Calculated properties

gas-phase reaction Cr(CO)5(N2) → Cr(CO)5 + N2 by PBE0-D3(BJ) -> d(Cr-N) to the leaving ligand in the reactant 1.973 Å, total Wiberg-Mayer bond order to the leaving ligand 0.44, compliance-based force constant of the bond that breaks 149 N/m, Bader fragment charge of the leaving ligand before dissociation -0.15 e, electronic dissociation energy to unrelaxed fragments 103 kJ/mol